* HfSSe [C2/m], +1.2% shear strain between [010] and [100]: PBE+D3(BJ) directionally averaged hole effective mass (harmonic mean) 0.309 m₀, E_strained − E_unstrained 0.154 meV/atom, tangential stress 0.215 GPa
* ordered Ga₀.₈₇₅Al₀.₁₂₅P [P4̄m2]: PBEsol+D3(BJ) directionally averaged hole effective mass (harmonic mean) 0.225 m₀